Task: estimate the B2GP-PLYP-D3(BJ)//ωB97X-D3(BJ) result for the gas-phase dissociative ionization e⁻ + La(NEtMe)2(OH) → La(NEtMe)2⁺ (rearranged) + OH + 2 e⁻ (remark: not checked against measurements).
Answer: thermochemical threshold energy at 0 K 9.63 eV

Task: estimate the PBEsol on rescaled r2SCAN geometries result for an unsupported 1.82-nm-thick nanosheet with (111) faces, made of Nb (niobium) in Im$\bar{3}$m, #229 (at 300 K, for charge transport in the [1$\bar{2}$1] direction in a slab of 19 atomic planes) (remark: not checked against measurements; functionals differ widely on its moments).
Answer: ballistic conductance per width (Fermi level shifted by -0.2 eV) 20.3 G₀/nm, ballistic conductance per width (Fermi level shifted by -0.1 eV) 17.4 G₀/nm, ballistic conductance per width (Fermi level shifted by +0.1 eV) 14.4 G₀/nm and ballistic conductance per width (Fermi level shifted by +0.2 eV) 13.0 G₀/nm

Q: What does r²SCAN give for SiC (silicon carbide) in P6$_3$mc, #186 (polytype 6H, shear plane (10$\bar{1}$0), shear direction [$\bar{1}$2$\bar{1}$0], other σ$_{ij}$ = 0)?
A: The volume change (at 1.4% shear strain) is 0.0 %, the volume change (at 3.5% shear strain) is 0.0 %, the volume change (at 7% shear strain) is 0.0 %, the volume change (at 10.5% shear strain) is 0.0 %, the volume change (at 14% shear strain) is 0.0 % and the volume change (at 17.5% shear strain) is -0.1 %.

Q: What does binary-encounter-Bethe (BEB) theory on G0W0 levels//ωB97X-D3(BJ) give for gaseous Zr(GeH3)Cl3 (name: trichloro(germyl)zirconium) (remark: not checked against measurements)?
A: The total electron-impact ionization cross section at 10 eV is 0.0682 Å², the total electron-impact ionization cross section at 12 eV is 0.458 Å², the total electron-impact ionization cross section at 15 eV is 3.25 Å², the total electron-impact ionization cross section at 20 eV is 8.30 Å², the total electron-impact ionization cross section at 30 eV is 14.5 Å² and the total electron-impact ionization cross section at 50 eV is 18.8 Å².

Task: estimate the rev-vdW-DF2 result for the reaction SiCH3* + H* → CH4* + Si* on Si-terminated Mo5Si3(110) (remark: a lower path, on which other bonds change too, may exist).
Answer: C-Si distance in the transition state (breaking bond) 2.21 Å, C-H distance in the transition state (forming bond) 1.49 Å, magnitude of the transition state's imaginary frequency (rigid slab) 1248 cm-1, net Bader charge on the adsorbate in the transition state 0.04 e and zero-point correction to the forward barrier -0.08 eV

Task: estimate the r2SCAN+rVV10 result for an antiparallel bilayer of Sb2Te3 in AbCaB BaCbA stacking (sites labeled bottom to top, uppercase for anions and lowercase for cations) (remark: not checked against measurements).
Answer: energy relative to AbCaB CbAcB stacking 131.67 meV per unit cell and interlayer spacing between the facing atomic planes 3.987 Å

Q: What does transition-state theory on rev-vdW-DF2//r2SCAN+rVV10 give for the etch step *TaOCl2 + *Cl → TaOCl3(g) (the Ta is an adatom, and takes Cl from the terrace) on Ta(110) with 0.8 Cl per nm² on its terrace (1.23 nm² cell) (remark: not checked against measurements; a higher saddle may lie on the way; the products lie above the transition state)?
A: The log10 of the rate constant of crossing the barrier in s⁻¹ (25 °C) is 2.4, the log10 of the rate constant of crossing the barrier in s⁻¹ (250 °C) is 6.9 and the log10 of the rate constant of crossing the barrier in s⁻¹ (600 °C) is 9.2.

Q: What does r²SCAN give for La on Hf's site next to interstitial Cu in monoclinic HfO2 in P21/c (charge 0)?
A: The Bader charge of Hf (one atom 3.1 Å from the defect's centre) is 2.57 e, the Bader charge of O (mean over 2 atoms 3.2 Å from the defect's centre) is -1.33 e, the Bader charge of O (mean over 2 atoms 3.4 Å from the defect's centre) is -1.32 e, the Bader charge of O (one atom 3.7 Å from the defect's centre) is -1.37 e, the Bader charge of O (one atom 3.8 Å from the defect's centre) is -1.34 e and the Bader charge of O (one atom 4.2 Å from the defect's centre) is -1.35 e.

Q: What does HSE give for an interstitial Mn atom in As$_2$Se$_3$ (arsenic triselenide) in C2/m, #12?
A: The distance from the Mn atom to its nearest neighbour, Se (charge +2) is 2.66 Å and the distance from the Mn atom to its nearest neighbour, Se (charge -1) is 2.47 Å.

Q: What does rev-vdW-DF2 give for the band of the Ga-O stretch of OH bonded to Ga and W (mixed with the antisymmetric W-F stretch of F bonded to W; Ga-F stretch of F bonded to Ga and W; one mode per cell) at the reacting site before the step O-H* + O-WF5* → (O)2WF4* + HF (earlier: WF6 binds at O-H and loses F as HF) on amorphous InGaZnO4 with 6.9 OH per nm² (1.2 nm² cell) (remark: such values missed their lab check in r2SCAN+rVV10; one small patch, and a learned potential made the glass)?
A: The harmonic wavenumber is 557 cm-1.

Task: estimate the optB88-vdW//rev-vdW-DF2 result for AlH(CH$_3$)$_2$I on η2-CuAl(001) with mixed Al/Cu termination (cell axes ordered b < c < a) (remark: the same calculation in rev-vdW-DF2 missed its lab check).
Answer: formation energy (against Al(s), CH4(g), HI(g) and H2(g)) -2.00 eV

Task: estimate the binary-encounter-Bethe (BEB) theory on G0W0 levels//ωB97X-D3(BJ) result for gaseous GeMe3(NHMe) (name: trimethyl(methylamino)germane) (remark: not checked against measurements).
Answer: electron-impact ionization rate coefficient (Maxwellian electrons, kT = 2 eV) 5.2e-16 m³/s, electron-impact ionization rate coefficient (Maxwellian electrons, kT = 3 eV) 4e-15 m³/s, electron-impact ionization rate coefficient (Maxwellian electrons, kT = 5 eV) 2.6e-14 m³/s and electron-impact ionization rate coefficient (Maxwellian electrons, kT = 10 eV) 1.4e-13 m³/s